Calculated properties

[HSEsol] MgSc2B6(10-10) (No. 191), 9.3 Å thick film: N(E) within ~0.2 eV of EF = 0.189 states/eV per atom
[r²SCAN+SOC] NbWMo3(100) (No. 107), 11.1 Å thick film: N(E) within ~0.2 eV of EF = 0.836 states/eV per atom
[WC] BaNbRhAs2 (No. 119): N(E) within ~0.2 eV of EF = 0.822 states/eV per atom
[r²SCAN+rVV10] ZrMnGe2 (No. 129): N(E) within ~0.2 eV of EF = 0.397 states/eV per atom, spin polarization around the Fermi energy = -4.03 %, highest spin moment of any atom = 2.770 μB
[BLYP] ScAg8(110) (No. 139), 12.2 Å thick film: N(E) within ~0.2 eV of EF = 0.486 states/eV per atom
[WC] ordered Ba0.75Ca0.25(11-20) (No. 187), 8.4 Å thick film (remark: doubtful: a label or description may not fit the structure that was computed): N(E) within ~0.2 eV of EF = 1.600 states/eV per atom
[PBEsol] Pt2SnBi(100) (No. 59), 8.4 Å thick film (remark: doubtful): N(E) within ~0.2 eV of EF = 0.577 states/eV per atom
[r2SCAN] La2Mo2C3(010) (No. 12), 6.9 Å thick film: N(E) within ~0.2 eV of EF = 0.622 states/eV per atom
[MS-PBEl] TiW4 (I4/m), (110) surface, 10.0 Å film: N(E) within ~0.2 eV of EF = 0.898 states/eV per atom
[HSE06] Zr4N5(001) (No. 12), 6.8 Å thick film: N(E) within ~0.2 eV of EF = 0.195 states/eV per atom
[N12] Ni2SnSb, (010)-cut slab, around 10 Å in thickness, indices relative to the ordered structure's axes: N(E) within ~0.2 eV of EF = 0.592 states/eV per atom
[r2SCAN] Sr3Pd2As3(001) (No. 63), 7.9 Å thick film: N(E) within ~0.2 eV of EF = 0.704 states/eV per atom
[PBEsol] SrCuBi (P-6m2): N(E) within ~0.2 eV of EF = 0.281 states/eV per atom, mean magnitude of the group velocity on the Fermi surface = 3.883 10⁵ m/s, G_VRH = 27.59 GPa, VRH-averaged elastic modulus E = 69.34 GPa, elastic stiffness constant C11 = 107.5 GPa, elastic stiffness constant C12 = 46.21 GPa
[HSE06] ScCo6Ge6 (P6/mmm), (10-11) surface, 11.3 Å film: N(E) within ~0.2 eV of EF = 0.334 states/eV per atom
[HSE06] RuRhCoAl (No. 156): N(E) within ~0.2 eV of EF = 0.487 states/eV per atom, spin polarization around the Fermi energy = -32.03 %, highest spin moment of any atom = 2.355 μB
[PBEsol] Y2Cu2Ga(100) (No. 71), 6.2 Å thick film: N(E) within ~0.2 eV of EF = 0.947 states/eV per atom
[sX-LDA] Sr2Zn3 (Cmce), (110) surface, 9.9 Å film: N(E) within ~0.2 eV of EF = 0.628 states/eV per atom
[PBEsol] CaIn2Ir4Ge4, (001)-cut slab, roughly 13 angstroms thick, using the ordered phase's crystallographic axes, outermost germanium atoms replaced by silicon: N(E) within ~0.2 eV of EF = 0.472 states/eV per atom
[HSE06] Y4ZnC2Bi(11-20) (No. 187), 9.1 Å thick film: N(E) within ~0.2 eV of EF = 0.168 states/eV per atom
[r²SCAN+rVV10] Li2OsCl6 (R-3): N(E) within ~0.2 eV of EF = 0.499 states/eV per atom, spin polarization around the Fermi energy = -100 %, highest spin moment of any atom = 1.312 μB
[r²SCAN+SOC] SrCu2In5(001) (No. 12), 8.1 Å thick film: N(E) within ~0.2 eV of EF = 0.433 states/eV per atom
[HSE06] Ti3Ru (Immm), (010) surface, 4.4 Å film: N(E) within ~0.2 eV of EF = 1.037 states/eV per atom
[PBEsol] TiCoAl(001) (No. 63), 6.0 Å thick film: N(E) within ~0.2 eV of EF = 0.901 states/eV per atom
[r2SCAN] RuPt (No. 166): N(E) within ~0.2 eV of EF = 1.349 states/eV per atom, mean magnitude of the group velocity on the Fermi surface = 4.486 10⁵ m/s
[PBEsol] ThCr2Si2-type SrRh2As2(100), 6.0 Å thick film: N(E) within ~0.2 eV of EF = 0.691 states/eV per atom
[rVV10] CaNbRh2 (P4/mmm): N(E) within ~0.2 eV of EF = 0.964 states/eV per atom, mean magnitude of the group velocity on the Fermi surface = 2.550 10⁵ m/s
[HSE06] Ba4MgIn(110) (No. 123), 6.0 Å thick film (remark: doubtful): N(E) within ~0.2 eV of EF = 1.009 states/eV per atom
[HSEsol] VPd2NiGe2(100) (No. 11), 18.6 Å thick film: N(E) within ~0.2 eV of EF = 0.420 states/eV per atom
[HSE06] TiAgIn(100) (No. 12), 14.3 Å thick film: N(E) within ~0.2 eV of EF = 0.367 states/eV per atom, spin polarization around the Fermi energy = 2.01 %, highest spin moment of any atom = 1.477 μB
[WC] Ta2NbGa2(100) (No. 127), 6.8 Å thick film: N(E) within ~0.2 eV of EF = 0.820 states/eV per atom
[r2SCAN] TiAl2(10-10) (No. 194), 4.4 Å thick film: N(E) within ~0.2 eV of EF = 0.899 states/eV per atom
[HSEsol] Au2Al, (110) film, about 8 Å thick: N(E) within ~0.2 eV of EF = 0.299 states/eV per atom